Simulation summary

## one Ir adatom on the Cu(100) surface biaxially compressed by 1.5%
transition-state theory on RPBE with r2SCAN+rVV10's prefactor results
remark: not checked against measurements; the prefactor is assumed, and may be tenfold off
exchange rate per path with a surface atom at 25 °C: 0.47 s⁻¹
exchange rate per path with a surface atom at 100 °C: 170 s⁻¹
exchange rate per path with a surface atom at 250 °C: 150000 s⁻¹
exchange rate per path with a surface atom at 400 °C: 6.4e+06 s⁻¹